Simulation summary

- NiFeTi4 (P4/mmm, No. 123): EAM (force field) polycrystalline shear modulus in the Voigt-Reuss-Hill approximation 36.69 GPa, Hill-averaged Young's modulus 100.0 GPa, second-order elastic constant C11 141.9 GPa, second-order elastic constant C12 114.1 GPa, second-order elastic constant C13 116.6 GPa, second-order elastic constant C33 124.4 GPa
- SnZnAuZr (Pmmm, No. 47): LDA+SOC density of states N(E) averaged over approximately E_F ± 0.2 eV 0.363 states/eV per atom, average v_F 6.040 10⁵ m/s
- MoGeAs (P4/nmm, No. 129): rSCAN V/N 16.2 Å³ per atom
- V2TiTaN4 (Pmm2, No. 25): HSE12s density of states N(E) averaged over approximately E_F ± 0.2 eV 0.395 states/eV per atom
- fluorite-type CoSi2 (Fm-3m, No. 225), -2% axial strain in the [111] direction: r2SCAN meta-GGA density of states N(E) averaged over approximately E_F ± 0.2 eV 0.321 states/eV per atom, average v_F 7.829 10⁵ m/s, orientationally averaged unscreened plasma frequency 6.574 eV, free-carrier plasma energy in the ab plane 6.544 eV, bare c-axis plasma frequency ω_p,c 6.633 eV, direction-averaged resistivity scaling figure of merit (ρ_0λ) 9.325 10⁻¹⁶ Ω m²; vs measured: unstrained CoSi2 (Fm-3m): plasma energy = 5.8 eV (optical)
- HgB2C8N8 (P-3m1), +1.5% biaxial strain in the (0001) plane: r2SCAN+D3(BJ) softest optical mode frequency at q = 0 (negative if unstable) 39.61 1/cm
- Pt2PbSrBa2O6 (Cm, No. 8): r2SCAN meta-GGA (remark: without LO-TO splitting) ω_max(Γ) 584 1/cm
- MgZnSe2 (R-3m): PBEsol on HSE06 bands with spin–orbit coupling hole drift mobility μ_p (⊥ c, T = 300 K) 12.80 cm²/(V s), c-axis hole mobility at 300 K 5.889 cm²/(V s), ⟨μ_h⟩ in the strained plane (300 K) 9.346 cm²/(V s), component of the hole mobility tensor normal to the strained plane at 300 K 12.80 cm²/(V s)